Simulation summary

aqueous-phase scission of the silicon–oxygen bond in SiF3-OSi(OH)F2 (a molecular model for SiO2) by the F⁻ ion (associative attack at 1 molar etchant, with 3 more water molecules included explicitly) was studied in r2SCAN-D4/SMD//B3LYP-D4 (remark: this method missed its lab check; the change with temperature is unreliable), where its log10 k (Eyring, per bond, k in s⁻¹, 80 °C, 1 M etchant) equals 6.6. Within LC-ωPBE-D3(BJ)/SMD//B3LYP-D4, the aqueous cleavage of the Ge-N bond of Ge(OH)3-NH2 (a cluster model of the oxidised surface of a nitride of Ge) by H2O2 (keeping its O-O bond) (3 further explicit waters, etchant at 1 mol/L, associative path) (remark: this method missed its lab check; the change with temperature is unreliable) is found to have a log10 k (Eyring, per bond, k in s⁻¹, 80 °C, 1 M etchant) of 3.8. Within DLPNO-CCSD(T)/CBS//B3LYP-D4 plus ωB97M-V/SMD solvation, peracetic acid (PAA) oxidation of the Si–Si bond of the Si model cluster Si(SiH3)(OH)2–SiH3 in aqueous solution (3 additional explicit water molecules, 1 M etchant, stepwise oxidation) (remark: this method missed its lab check; the change with temperature is unreliable) is found to have a log10 k (Eyring, per bond, k in s⁻¹, 80 °C, 1 M etchant) of -0.6. the aqueous cleavage of the Si-O bond of Si(CH=CH2)(OH)2-OSiH3 (a cluster model of a low-k film or a silane's monolayer) by HF with H3O⁺ (1 M pre-complexed etchant, +3 explicit H2O, associative route) was studied in ωB97M-V/C-PCM//B3LYP-D4 (remark: this method missed its lab check; the change with temperature is unreliable), where its per-bond log10 TST rate (rate in s⁻¹) for 1 M preassociated etchant at T = 80 °C equals -0.4. Within r2SCAN-D4/SMD//B3LYP-D4, the splitting of the germanium model compound GeH(GeH3)(OH)-GeH3 at the Ge-Ge bond by the HF2⁻ anion in water (reactants plus 3 explicit H2O, etchant conc. 1 M, direct non-adduct route) (remark: this method missed its lab check; the change with temperature is unreliable; ωB97M-V's barriers for Ge and SiGe are far above those from measured etch rates) is found to have a log10 k (Eyring, per bond, k in s⁻¹, 80 °C, 1 M etchant) of -5.3. the aqueous oxidation of the Si-H bond of SiH(SiH3)2-H (a cluster model of silicon) by H2O2 with H3O⁺ (3 extra explicit H2O, preassociated etchant at 1 mol/L, concerted oxidation) was studied in ωB97M-V/C-PCM//B3LYP-D4 (remark: this method missed its lab check; the change with temperature is unreliable; probably too high, as this functional overestimates saddles with a long O-O bond), where its per-bond log10 TST rate (rate in s⁻¹) for 1 M preassociated etchant at T = 80 °C equals -9.2. Si-O bond breaking by HF(aq) in a cluster model of HSQ (SiH(OSiH3)2-OSiH3) (associative attack at 1 molar etchant, with 3 more water molecules included explicitly) was studied in r2SCAN-D4/SMD//B3LYP-D4 (remark: this method missed its lab check; the change with temperature is unreliable), where its log10 k (Eyring, per bond, k in s⁻¹, 80 °C, 1 M etchant) equals 3.2. Within LC-ωPBE-D3(BJ)/SMD//B3LYP-D4, the aqueous cleavage of the Ge-O bond of Ge(OH)2F-OSiH3 (a cluster model of SiGe's oxide) by HF with H3O⁺ (3 further explicit waters, etchant at 1 mol/L, its parts already together, associative path) (remark: this method missed its lab check; the change with temperature is unreliable) is found to have a per-bond log10 TST rate (rate in s⁻¹) for 1 M preassociated etchant at T = 80 °C of 4.9. Si-Si bond oxidation by HOCl in water (silicon cluster model Si(SiH3)F2-SiH3) (3 additional explicit water molecules, 1 M etchant, stepwise oxidation) was studied in LC-ωPBE-D3(BJ)/SMD//B3LYP-D4 (remark: this method missed its lab check; the change with temperature is unreliable), where its log10 k (Eyring, per bond, k in s⁻¹, 80 °C, 1 M etchant) equals -0.6. Within PBE0-D3(BJ)/SMD//B3LYP-D4, the aqueous cleavage of the B-N bond of B(OH)2-NHBH2 (a cluster model of boron nitride) by H3PO4 (associative attack at 1 molar etchant, with 3 more water molecules included explicitly) (remark: this method missed its lab check; the change with temperature is unreliable) is found to have a log10 k (Eyring, per bond, k in s⁻¹, 80 °C, 1 M etchant) of -0.4 and a log10 k (Eyring, per bond, k in s⁻¹, 160 °C, 1 M etchant) of 0.1. the cleavage of the Y–O bond by H3PO4 in water for the Y(OH)2(H2O)-OY(OH)2(H2O) cluster model of Y2O3 (3 added explicit waters, c(etchant) = 1 mol/L, via initial addition of the new group to the metal) was studied in LC-ωPBE-D3(BJ)/SMD//B3LYP-D4 (remark: this method missed its lab check; the change with temperature is unreliable; the metal has fewer neighbors than in many solids, so may react far more easily than its film; the metal may hold too few waters; ωB97M-V's barriers on metals are below measured ones; forms with a further bridge, which can be much lower, were left out), where its log10 k (Eyring, per bond, k in s⁻¹, 80 °C, 1 M etchant) equals 5.7 and its log10 k (Eyring, per bond, k in s⁻¹, 160 °C, 1 M etchant) equals 6.9. the cleavage of the Ga–O bond by NH3 in water for the Ga(OH)2(H2O)-OGa(OH)2(H2O) cluster model of Ga2O3 (3 added explicit waters, c(etchant) = 1 mol/L, via initial addition of the new group to the metal) was studied in r2SCAN-D4/SMD//B3LYP-D4 (remark: this method missed its lab check; the change with temperature is unreliable; the metal has fewer neighbors than in many solids, so may react far more easily than its film; the metal may hold too few waters; ωB97M-V's barriers on metals are below measured ones; forms with a further bridge, which can be much lower, were left out), where its log10 k (Eyring, per bond, k in s⁻¹, 80 °C, 1 M etchant) equals 6.9. Within DLPNO-CCSD(T)/CBS//B3LYP-D4 plus ωB97M-V/SMD solvation, the aqueous SiH3-Br + H2O reaction (Si-Br cleavage) (3 additional explicit water molecules, pure water, associative mechanism) (remark: this method missed its lab check; the change with temperature is unreliable; rough, as its top isn't a saddle) is found to have a log10 k (Eyring, per bond, k in s⁻¹, 80 °C, pure water) of 8.6 and a log10 k (Eyring, per bond, k in s⁻¹, 160 °C, pure water) of 8.2. Si-H cleavage by HF(aq) in Si(OH)F2-H (associative attack at 1 molar etchant, with 3 more water molecules included explicitly) was studied in r2SCAN-D4/SMD//B3LYP-D4 (remark: this method missed its lab check; the change with temperature is unreliable), where its log10 k (Eyring, per bond, k in s⁻¹, 80 °C, 1 M etchant) equals 5.3. the aqueous cleavage of the Ge-O bond of Ge(OH)3-OH by H3PO4 (3 further explicit waters, etchant at 1 mol/L, associative path) was studied in LC-ωPBE-D3(BJ)/SMD//B3LYP-D4 (remark: this method missed its lab check; the change with temperature is unreliable), where its log10 k (Eyring, per bond, k in s⁻¹, 80 °C, 1 M etchant) equals 5.2 and its log10 k (Eyring, per bond, k in s⁻¹, 160 °C, 1 M etchant) equals 4.6. the splitting of the silicon model compound Si(OH)3-SiH3 at the Si-Si bond by the OH⁻ anion in water (associative attack at 1 molar etchant, with 2 more water molecules included explicitly) was studied in DLPNO-CCSD(T)/CBS//B3LYP-D4 plus ωB97M-V/SMD solvation (remark: this method missed its lab check; the change with temperature is unreliable), where its log10 k (Eyring, per bond, k in s⁻¹, 80 °C, 1 M etchant) equals 5.1. the reaction of water with SiH(SiH3)2-Cl (a cluster model for silicon previously etched with a halogen) that breaks the Si-Cl bond in aqueous solution (3 additional explicit water molecules, pure water, associative mechanism) was studied in LC-ωPBE-D3(BJ)/SMD//B3LYP-D4 (remark: this method missed its lab check; the change with temperature is unreliable; rough, as its top isn't a saddle), where its log10 k (Eyring, per bond, k in s⁻¹, 80 °C, pure water) equals 7.6 and its log10 k (Eyring, per bond, k in s⁻¹, 160 °C, pure water) equals 7.3. the aqueous cleavage of the Si-O bond of Si(OH)3-OSi(OH)3 (a cluster model of SiO2) by two HF (3 further explicit waters, etchant at 1 mol/L, its parts already together, associative path) was studied in ωB97M-V/C-PCM//B3LYP-D4 (remark: this method missed its lab check; the change with temperature is unreliable), where its per-bond log10 TST rate (rate in s⁻¹) for 1 M preassociated etchant at T = 80 °C equals 2.5. the aqueous cleavage of the Si-O bond of Si(OCH3)2(CH=CH2)-OCH3 by acid hydrolysis with H3O⁺ (associative attack at 1 molar etchant, with 3 more water molecules included explicitly) was studied in LC-ωPBE-D3(BJ)/SMD//B3LYP-D4 (remark: this method missed its lab check; the change with temperature is unreliable; probably too high, as the hydronium must stay beside the bond), where its log10 k (Eyring, per bond, k in s⁻¹, 80 °C, 1 M etchant) equals -0.8 and its log10 k (Eyring, per bond, k in s⁻¹, 160 °C, 1 M etchant) equals 0.0. the aqueous cleavage of the Ge-Ge bond of Ge(OGeH3)3-GeH3 (a cluster model of germanium under its native oxide) by water (3 further explicit waters, in pure water, associative path) was studied in ωB97M-V/C-PCM//B3LYP-D4 (remark: this method missed its lab check; the change with temperature is unreliable; ωB97M-V's barriers for Ge and SiGe are far above those from measured etch rates), where its log10 k (Eyring, per bond, k in s⁻¹, 80 °C, pure water) equals -13.5 and its log10 k (Eyring, per bond, k in s⁻¹, 160 °C, pure water) equals -10.3. Within ωB97M-V/C-PCM//B3LYP-D4, HF-promoted Si–N hydrolysis of the silicon nitride model cluster Si(NHSiH3)2(OH)-NHSiH3 in water (associative attack at 1 molar etchant, with 3 more water molecules included explicitly) (remark: this method missed its lab check; the change with temperature is unreliable; ωB97M-V's Si-N barriers are far below those from measured etch rates) is found to have a log10 k (Eyring, per bond, k in s⁻¹, 80 °C, 1 M etchant) of 1.3. Within r2SCAN-D4/SMD//B3LYP-D4, the aqueous cleavage of the Si-O bond of Si(OSi(OH)3)(OH)2-OSi(OH)3 (a cluster model of SiO2) by H3PO4 (associative attack at 1 molar etchant, with 3 more water molecules included explicitly) (remark: this method missed its lab check; the change with temperature is unreliable) is found to have a log10 k (Eyring, per bond, k in s⁻¹, 80 °C, 1 M etchant) of 2.8 and a log10 k (Eyring, per bond, k in s⁻¹, 160 °C, 1 M etchant) of 2.4. Within LC-ωPBE-D3(BJ)/SMD//B3LYP-D4, the aqueous cleavage of the Si-O bond of SiF3-OPO(OH)2 (a cluster model of phosphosilicate glass) by water (helped by H3PO4) (associative attack at 1 molar etchant, with 3 more water molecules included explicitly) (remark: this method missed its lab check; the change with temperature is unreliable) is found to have a log10 k (Eyring, per bond, k in s⁻¹, 80 °C, 1 M etchant) of 8.5 and a log10 k (Eyring, per bond, k in s⁻¹, 160 °C, 1 M etchant) of 9.1. Within PBE0-D3(BJ)/SMD//B3LYP-D4, Si-Si bond cleavage in SiF3-SiH3 (a cluster model of silicon) by HF in aqueous solution (associative attack at 1 molar etchant, with 3 more water molecules included explicitly) (remark: this method missed its lab check; the change with temperature is unreliable; a lower path may exist) is found to have a log10 k (Eyring, per bond, k in s⁻¹, 80 °C, 1 M etchant) of -4.1. Within r2SCAN-D4/SMD//B3LYP-D4, Si–Br bond cleavage by F⁻ in SiH2(SiH3)–Br (a cluster model of halogen-etched silicon) in aqueous solution (associative attack at 1 molar etchant, with 3 more water molecules included explicitly) (remark: this method missed its lab check; the change with temperature is unreliable; rough, as its top isn't a saddle) is found to have a log10 k (Eyring, per bond, k in s⁻¹, 80 °C, 1 M etchant) of 7.0. Zr–O bond rupture upon OH⁻ attack on the Zr-silicate model compound Zr(OH)3-OSi(OH)3 in aqueous media (3 extra explicit H2O, [etchant] = 1 M, hydrolysis pathway) was studied in ωB97M-V/C-PCM//B3LYP-D4 (remark: this method missed its lab check; the change with temperature is unreliable; the metal has fewer neighbors than in many solids, so may react far more easily than its film; the metal may hold too few waters; ωB97M-V's barriers on metals are below measured ones; forms with a further bridge, which can be much lower, were left out), where its log10 k (Eyring, per bond, k in s⁻¹, 80 °C, 1 M etchant) equals 4.5. Within LC-ωPBE-D3(BJ)/SMD//B3LYP-D4, the cleavage of the Si–O bond by H2SO4 in water for the Si(OH)3-OSiH3 cluster model of SiO2 (1 M pre-complexed etchant, +3 explicit H2O, associative route) (remark: this method missed its lab check; the change with temperature is unreliable) is found to have a per-bond log10 TST rate (rate in s⁻¹) for 1 M preassociated etchant at T = 80 °C of 0.9 and a per-bond log10 TST rate (rate in s⁻¹) for 1 M preassociated etchant at T = 160 °C of 1.2. the reaction in water of the OH⁻ anion with the silicon nitride model compound Si(NHSiH3)(NH2)2-NH2 to break the Si–N bond (associative attack at 1 molar etchant, with 3 more water molecules included explicitly) was studied in LC-ωPBE-D3(BJ)/SMD//B3LYP-D4 (remark: this method missed its lab check; the change with temperature is unreliable; ωB97M-V's Si-N barriers are far below those from measured etch rates), where its log10 k (Eyring, per bond, k in s⁻¹, 80 °C, 1 M etchant) equals 1.4. the aqueous oxidation of the Ga-P bond of Ga(OH)2(H2O)-PH2 (a cluster model of GaP) by Br2 (3 further explicit waters, etchant at 1 mol/L, multistep oxidation) was studied in LC-ωPBE-D3(BJ)/SMD//B3LYP-D4 (remark: this method missed its lab check; the change with temperature is unreliable; rough, as its top isn't a saddle; the metal has fewer neighbors than in many solids, so may react far more easily than its film; the metal may hold too few waters; ωB97M-V's barriers on metals are below measured ones), where its log10 k (Eyring, per bond, k in s⁻¹, 80 °C, 1 M etchant) equals 9.9. Within r2SCAN-D4/SMD//B3LYP-D4, the aqueous cleavage of the Si-N bond of Si(NHSiH3)2F-NHSiH3 (a cluster model of silicon nitride) by F⁻ with NH4⁺ (3 further explicit waters, etchant at 1 mol/L, its parts already together, associative path) (remark: this method missed its lab check; the change with temperature is unreliable; ωB97M-V's Si-N barriers are far below those from measured etch rates) is found to have a per-bond log10 TST rate (rate in s⁻¹) for 1 M preassociated etchant at T = 80 °C of 5.5. Within LC-ωPBE-D3(BJ)/SMD//B3LYP-D4, the cleavage of the Si–O bond by aqueous HF2⁻ in the SiF3-OSiF3 cluster model of SiO2 (associative attack at 1 molar etchant, with 3 more water molecules included explicitly) (remark: this method missed its lab check; the change with temperature is unreliable; rough, as its top isn't a saddle; a lower path may exist) is found to have a log10 k (Eyring, per bond, k in s⁻¹, 80 °C, 1 M etchant) of 2.4. the reaction in water in which HO2⁻ retains its O–O bond while cleaving the Ta–O bond of a TaO(OH)2-OTaO(OH)2 cluster used to model Ta2O5 (3 added explicit waters, c(etchant) = 1 mol/L, via initial addition of the new group to the metal) was studied in r2SCAN-D4/SMD//B3LYP-D4 (remark: this method missed its lab check; the change with temperature is unreliable; rough, as its top isn't a saddle; the metal has fewer neighbors than in many solids, so may react far more easily than its film; the metal may hold too few waters; ωB97M-V's barriers on metals are below measured ones; forms with a further bridge, which can be much lower, were left out), where its log10 k (Eyring, per bond, k in s⁻¹, 80 °C, 1 M etchant) equals 3.0.